Simulation summary

r2SCAN+rVV10 gives SrNdCuSe₃ (space group Cmcm) a mean electron mass of 0.63 m_e.
r²SCAN gives CaMgAu₂Al₂ (space group P-3m1) an interband ε2 (0.5 eV) of 15, an interband ε2 (0.75 eV) of 30, an interband ε2 (1 eV) of 21, an interband ε2 (1.25 eV) of 20, an interband ε2 (1.5 eV) of 22 and an interband ε2 (2 eV) of 14.
r²SCAN gives YTi₂CoIr (space group I4mm) a wavelength (dip in reflectance) of 410 nm and a reflectance (dip in reflectance) of 47 %.
r²SCAN gives La₃Ni₂Ga₃ (space group P-62m) a plasma frequency of 3.57 eV, a rms Fermi velocity of 3.75 ×10⁵ m/s, a resistivity times mean free path of 15.1 ×10⁻¹⁶ Ω m², a lowest plasma frequency of 2.54 eV, a highest plasma frequency of 5.04 eV and a resistivity times mean free path along best axis of 7.48 ×10⁻¹⁶ Ω m².
r²SCAN gives BaYAg₂ (space group P4/mmm) (remark: metallic, and in good metals electrons carry most of the heat) a bulk over shear modulus of 2.44, a longitudinal sound speed of 3.15 km/s, a transverse sound speed of 1.62 km/s, a mean sound speed of 1.82 km/s, a Debye temperature of 178 K and a minimum lattice thermal conductivity of 0.38 W/(m K).
r²SCAN predicts that La₂Ni₄In₅ (space group Fmmm) has a resistivity times mean free path along worst axis of 20.5 ×10⁻¹⁶ Ω m².
r²SCAN predicts that Sc₄ZrCu₅ (space group P4/mmm) has an energy of formation of -0.2 eV/atom.
r²SCAN predicts that HfZrAu2Ga2 (space group P-6m2) has a mean Bader basin volume (Hf) of 15.0 Å³, a mean Bader basin volume (Zr) of 14.2 Å³, a mean Bader basin volume (Au) of 23.9 Å³ and a mean Bader basin volume (Ga) of 16.3 Å³.